Simulation summary

[GGA-PBEsol] Li9BiSb2 (No. 71): heat of formation = -0.6 eV per atom
[r2SCAN meta-GGA] ScInAl2N4 (Pm) (remark: doubtful: it includes the strain energy of another functional's geometry): heat of formation = -1.2 eV per atom